## zinc iodide ZnI2 in P-3m1, no. 164
r2SCAN+D3(BJ) results
wavenumber of the lowest-lying optical phonon at the Brillouin zone centre (negative if imaginary): 52.31 1/cm